Na3Mn2BiO6 in C2/m, #12, at a pressure of 10 GPa by PBEsol+U -> largest on-site spin moment 3.632 Bohr magnetons
Hf4Fe4Cu2Rh2AlIn3 in Fmm2, +1% biaxial strain in the (001) plane, other dimensions held by r²SCAN (remark: doubtful) -> largest on-site spin moment 2.247 Bohr magnetons, energy difference ΔE with respect to the unstrained lattice 3.052 meV per atom, average of the two in-plane principal stresses (tension taken as positive) 2.942 GPa
Na2MnF6 in P-31m, #162 by HSE06 -> largest on-site spin moment 2.673 Bohr magnetons
Gd4PdO7 in C2/m, #12 by PBEsol -> largest on-site spin moment 6.776 Bohr magnetons
K2VCl3F in Immm, #71, ferromagnetic (110) sheets with alternating magnetization by PBEsol -> largest on-site spin moment 2.077 Bohr magnetons, energy relative to the solution obtained from ferromagnetic initial spins -70.53 meV per V atom
Ba2GdSbO6 double perovskite by LDA -> largest on-site spin moment 6.867 Bohr magnetons
CsVCl3 in P63/mmc, #194 by r²SCAN (remark: doubtful: the run may have ended in a false, metastable or unconverged electronic or spin state) -> largest on-site spin moment 2.003 Bohr magnetons [expt.: ordered moment 1.97 μB (CsNiCl3 type, for V)]
LiSc2OsO6 in P21/c, +0.5% biaxial strain in the (001) plane by r²SCAN -> largest on-site spin moment 2.117 Bohr magnetons, energy difference ΔE with respect to the unstrained lattice 0.385 meV per atom, average of the two in-plane principal stresses (tension taken as positive) 1.258 GPa